Al4Ga3P4As3 [R3m, no. 160], neutral Vac_{Ga} (site 3 of 3), vs. pure elements, 42 atoms/cell by AM05 (remark: doubtful: it includes the strain energy of another functional's geometry) → defect formation energy 3.51 eV
Mg3SeTe2 [Cc, no. 9], (010) slab, film thickness 13.3 Å by PBEsol → computed band gap 2.36 eV
Mn5Si3-type Y5Si3 by LDA → density of states within about 0.4 eV of the Fermi level 0.679 states/eV per atom
ordered In4.5Ga0.5Sn [P4/mmm, no. 123], neutral Ga_{In} (site 3 of 4), vs. pure elements, 24 atoms/cell by SCAN+rVV10 (remark: doubtful: it includes the strain energy of another functional's geometry) → defect formation energy 0.19 eV